Calculated properties

At the r2SCAN+rVV10 level, the 6-cation-layer unsupported (101) slab of anatase TiO2 (space group I41/amd) (2×1 cell with bare faces: 1 Zn substituted for Ti, 1 V_O, 39 Å² cell, dopant layer = 2nd cation layer from the surface) (remark: not checked against measurements) shows a solution energy (taking up wurtzite ZnO and giving off rutile TiO2) of 1.704 eV per Zn and a change on doping in the vacuum-level step (face near the dopants minus far face) of -0.32 eV. According to r²SCAN, a Zn atom (with a share of the trapped electrons; neighbours O at 1.93, 1.95 and 2.08 Å; nearest metal Zn at 2.44 Å; 1.69 Å from the defect) at an O vacancy with one H 3.7 Å away (charge -1; as H on metal; the missing O was bonded to 4 Zn; the metals nearest to the vacant site are Zn at 1.3 Å, Zn at 1.7 Å, Zn at 1.7 Å, Zn at 2.8 Å and In at 3.3 Å) in amorphous indium zinc oxide with an atomic In:Zn ratio of 1:3 (remark: not checked against measurements; a learned potential made the glass; it may ionize in a larger cell; metals trap two of the electrons, and in HSE06 such forms are almost never as stable as charge +1; includes a lasting rearrangement of the glass; without the cell's charged background, about 0.2 eV higher per unit of positive charge; with the core hole its sign may differ) has an initial-state Zn 1s binding-energy shift (relative to its element's mean in the defect-free film) of 0.50 eV and an initial-state Zn 1s binding-energy shift (relative to the same atom without the defect) of 0.58 eV. At the r²SCAN level, a Ga atom (bonded to 5 O; 2.38 Å from the defect) at interstitial H (charge +1; as a hydroxyl; nearest metals Ga at 2.4 Å, Zn at 2.6 Å, Ga at 2.7 Å, Ga at 3.3 Å and In at 3.4 Å) in amorphous In-Ga-Zn oxide (In:Ga:Zn = 1:2:1) (remark: not checked against measurements; a learned potential made the glass; without the cell's charged background, about 0.2 eV higher per unit of positive charge; with the core hole its sign may differ) shows an initial-state Ga 1s binding-energy shift (relative to its element's mean in the defect-free film) of 0.42 eV and an initial-state Ga 1s binding-energy shift (relative to the same atom without the defect) of 0.15 eV. According to rev-vdW-DF2, the reaction Ir(MeCp)(cod)* → Ir(cod)* + (MeCp)* on Ir(111) precovered with 5.6 CO per nm² (1.61 nm² cell, cod: 1,5-cyclooctadiene) (remark: this method missed its lab check on clean surfaces' barriers; DFT didn't follow the whole path; the clean surface's value is doubtful) has an energy of the transition state less that on the clean surface, both relative to the gas of 0.54 eV.